Computed values

crystal  symmetry  method  net magnetic moment μ [μ_B/atom]
CdSb2O6  Pnma  r²SCAN+rVV10  0.00
tetragonal MnMo₇Ge₈Si₈  I4mm  DFT (r2SCAN)  0.04
Cu2Al3  P-3m1  DFT (r2SCAN)  0.00
Ni2V8O15  C2/c  DFT (r2SCAN)  0.40
orthorhombic Be₂ZnCs₂Te₄  Ibam  r²SCAN+rVV10  0.00
Ag2Cu2MgCdSi2Te8  P1  r²SCAN+rVV10  0.00
tetragonal Hg₄Pt₃Pd  P4/mmm  DFT-PBEsol  0.00
Ag2Hg2PdF18  P-3  HSEsol  0.00